Compound & Symmetry & Functional & Result \\
\hline
Li$_{8}$Mn$_{2}$Pa$_{2}$O$_{11}$ & P1 & r2SCAN+U & elastic constant (C44) 39.6 GPa; elastic constant (C55) 38.7 GPa; elastic constant (C66) 48.7 GPa; elastic constant (C14) -3.4 GPa; elastic constant (C15) 4.9 GPa; elastic constant (C16) 2.0 GPa \\
La2CuAu & Pmc21 & DFT (r2SCAN) & formation energy -0.52 eV/atom \\
RbMgNpBr$_{6}$ & P-31c & r2SCAN+rVV10 & electron density of states mass 22 m_e; effective density of conduction states at 300 K 2.6e+21 per cm³; distance to the next conduction band of its spin 0.00 eV; distance to the conduction bottom of the other spin 0.84 eV; hole mass 30 m_e; hole density of states mass 13 m_e \\
Ru$_{2}$RhPt & P4mm & DFT (r2SCAN) & mean Bader basin volume (Ru) 13.2 Å³; mean Bader basin volume (Rh) 13.8 Å³; mean Bader basin volume (Pt) 15.7 Å³ \\